First-principles data

DFT-PBEsol run on ordered Ta₃Se₀.₅S₀.₅ (Pm3̄, no. 200) finished: incompressibility = 194 GPa
PET-OMat-S (machine-learned potential) run on BeHg₂Se₂Te (Imm2, no. 44) finished: incompressibility = 45 GPa
DFT-PBEsol run on CaPdCuGa (R3m, no. 160) finished: incompressibility = 61 GPa
DFT (LDA) run on CaMg₂PAs (P3m1, no. 156) finished: incompressibility = 61 GPa
PET-OMat-S (machine-learned potential) run on Co₃PdMn₄ (Im3̄m, no. 229) finished: incompressibility = 200 GPa
PET-OMat-S (machine-learned potential) run on Sn₂CuIn (P4/mmm, no. 123) finished: incompressibility = 51 GPa
PET-OMat-S (machine-learned potential) run on VCrTi₂Ta₂C₆ (C2, no. 5) finished: incompressibility = 266 GPa
MACE-MPA-0 (machine-learned potential) run on LaYAuZn (P4mm, no. 99) finished: incompressibility = 59 GPa
HSE12 run on TaRh (P4/mmm, no. 123) finished: incompressibility = 268 GPa
optB88-vdW run on HfZrSnTe₆ (P3m1, no. 156) finished: incompressibility = 26 GPa
PET-OMAD-S+D3(BJ) (machine-learned potential) run on ScGaAl₂N₄ (R3m, no. 160) finished: incompressibility = 181 GPa
DFT-HSE06 run on Ca₂OPo (P4/nmm, no. 129) finished: incompressibility = 51 GPa